Calculated properties

formula, functional, remark, Cahill–Pohl κ_min at 300 K [W m-1 K-1], high-temperature minimum thermal conductivity (Cahill model) [W m-1 K-1], longitudinal acoustic velocity [km/s], shear wave speed [km/s]
melt-quenched amorphous Sb0.38Te0.24Se0.14S0.24, r2SCAN+rVV10, a learned potential made the glass; its conductivities tend to be high, 0.27, 0.27, 2.33, 1.23
melt-quenched amorphous Al0.82Si0.18O1.59, r2SCAN+rVV10, a learned potential made the glass, 1.4, 1.8, 7.59, 4.16
melt-quenched amorphous In0.54Sn0.24Zn0.14Si0.08O1.59, r2SCAN+rVV10, a learned potential made the glass, 0.92, 1.0, 5.03, 2.57
melt-quenched amorphous In0.89Hf0.11O1.55, r2SCAN+rVV10, a learned potential made the glass, 0.85, 0.94, 4.69, 2.40
melt-quenched amorphous Ge0.5Te0.15S0.35, r2SCAN+rVV10, a learned potential made the glass; its conductivities tend to be high, 0.41, 0.42, 3.11, 1.76
amorphous Al90Mg10 oxynitride with 50% N, r2SCAN+rVV10, a learned potential made the glass, 1.5, 2.1, 8.84, 4.94
melt-quenched amorphous Al0.67Sc0.33O1.5, r2SCAN+rVV10, a learned potential made the glass, 1.4, 1.8, 7.55, 4.13
amorphous Si20In12Te68, r2SCAN+rVV10, a learned potential made the glass; its conductivities tend to be high, 0.24, 0.24, 2.22, 1.22
"melt-quenched amorphous Si–N (56 at.% Si and 44 at.% N, 2.608 g/cm3)", r2SCAN+rVV10, a learned potential made the glass, 1.4, 1.9, 8.92, 5.24
melt-quenched amorphous In0.5Sn0.5O1.75, r2SCAN+rVV10, a learned potential made the glass, 0.92, 1.0, 5.07, 2.52
melt-quenched amorphous Al0.41B0.37Mg0.22O1.39, r2SCAN+rVV10, a learned potential made the glass, 1.3, 1.7, 7.21, 3.97
melt-quenched amorphous Mg0.5Si0.5O1.5, r2SCAN+rVV10, a learned potential made the glass, 1.2, 1.4, 6.47, 3.59
melt-quenched amorphous As0.4Te0.42Se0.18, r2SCAN+rVV10, a learned potential made the glass; its conductivities tend to be high, 0.24, 0.25, 2.16, 1.15
melt-quenched amorphous Zn0.74Si0.14W0.12O1.38, r2SCAN+rVV10, a learned potential made the glass, 0.91, 1.0, 4.85, 2.42
"melt-quenched amorphous C-Si-H (22 at.% Si and 14 at.% H, balance C, 2.324 g/cm3)", r2SCAN+rVV10, a learned potential made the glass, 1.6, 2.5, 9.78, 5.56
melt-quenched amorphous B0.18C0.65N0.17 (2.546 g/cm3), r2SCAN+rVV10, a learned potential made the glass, 1.9, 3.8, 12.4, 7.32